Zn2CoFeZr8 (I4/mmm) was studied in DFT-r2SCAN, where its lowest q = 0 optical phonon frequency ν_opt (minus sign if imaginary) equals 76.36 cm^-1.

Within PET-OMat-S (machine-learned potential), Pt4TaSr2Si3 (P-4m2) is found to have a lowest q = 0 optical phonon frequency ν_opt (minus sign if imaginary) of 57.89 cm^-1.

Y2TaNbSi2 (P-4m2) was studied in PET-MAD-S 1.6 (machine-learned potential), where its lowest q = 0 optical phonon frequency ν_opt (minus sign if imaginary) equals 121.2 cm^-1.

Within PET-MAD-S 1.6 (machine-learned potential), Na5H4F (R-3m) is found to have a lowest q = 0 optical phonon frequency ν_opt (minus sign if imaginary) of 75.43 cm^-1.

Within DFT-PBEsol, Ga3Y (Pm-3m) is found to have a lowest q = 0 optical phonon frequency ν_opt (minus sign if imaginary) of 90.27 cm^-1.

Within r²SCAN+D3(BJ), C26H16 (P-1) is found to have a lowest q = 0 optical phonon frequency ν_opt (minus sign if imaginary) of 41.25 cm^-1.

Al8Pt3CoRu4 (I4/mmm) was studied in PET-OMat-S (machine-learned potential), where its lowest q = 0 optical phonon frequency ν_opt (minus sign if imaginary) equals 101.7 cm^-1.

Within rVV10, CSe2 (Pa-3) (at 6 GPa) is found to have a lowest q = 0 optical phonon frequency ν_opt (minus sign if imaginary) of 43.01 cm^-1.

Within MACE-MPA-0 (machine-learned potential), Ni6SiSb (P4/mmm) is found to have a lowest q = 0 optical phonon frequency ν_opt (minus sign if imaginary) of 106.7 cm^-1.

Within PET-OMAD-S (machine-learned potential), ZnMg3STeSe2 (Amm2) is found to have a lowest q = 0 optical phonon frequency ν_opt (minus sign if imaginary) of 36.15 cm^-1.

Within DFT-PBEsol, TlZn2Nb (P4/mmm) is found to have a lowest q = 0 optical phonon frequency ν_opt (minus sign if imaginary) of 102.9 cm^-1.

ZnFe2RuC (P4/mmm) was studied in MACE-MPA-0 (machine-learned potential), where its lowest q = 0 optical phonon frequency ν_opt (minus sign if imaginary) equals 88.30 cm^-1.

Within DFT-HSE06, Re3Ta5 (P4/mmm) is found to have a lowest q = 0 optical phonon frequency ν_opt (minus sign if imaginary) of 72.56 cm^-1.

Within SevenNet-l3i5 (machine-learned potential), AlCdZr2 (P4/mmm) is found to have a lowest q = 0 optical phonon frequency ν_opt (minus sign if imaginary) of 82.38 cm^-1.

Within MACE-MPA-0 (machine-learned potential), Mo4W3Nb2 (P-3m1) is found to have a lowest q = 0 optical phonon frequency ν_opt (minus sign if imaginary) of 115.7 cm^-1.

Ag3NiCa4 (Pmm2) was studied in PET-OMat-S (machine-learned potential), where its lowest q = 0 optical phonon frequency ν_opt (minus sign if imaginary) equals 45.05 cm^-1.